{"formula": "InAs (110) surface, otherwise clean", "case": "reaction Ga(C2H5)2* → GaC2H5* + H* + C2H4(g) (β-hydride elimination; the group's β H atom goes to a surface In atom that is bonded to its site) at two bonded surface atoms (In-H and As-Ga(C2H5)2), 1.57 nm² cell", "xc": "transition-state theory on r2SCAN+rVV10", "remark": "not checked against measurements", "log k (base 10, s⁻¹), 400 °C": 0.5, "log k (base 10, s⁻¹), 550 °C": 2.7, "log k (base 10, s⁻¹), 700 °C": 4.3}